Crystal & Symmetry & System & Functional & Remark & Result \\
\hline
Cu$_5$Al$_3$ & Cmmm & - & DFT (PBEsol) & - & bulk modulus 141 GPa \\
Cd$_2$Zn$_3$S$_2$Se$_3$ & R3m & biaxially strained by +2% in the (11$\bar{2}$0) plane, cell otherwise fixed & DFT (PBEsol) & without LO-TO splitting & highest zone-center phonon frequency 304 cm-1 \\